Simulation summary

Q: What does GGA-PBEsol give for Sb_Si in GeSiN2O (Cm) (1 of 6 replaced)?
A: The total spin moment ms of the cell is 1 μ_B and the maximum local spin moment is 0.211 μ_B.

Task: estimate the DFT-LDA result for B_C in Si2CO6 (C2) (x_B = 25%).
Answer: total spin moment ms of the cell 0.946 μ_B and maximum local spin moment 0.124 μ_B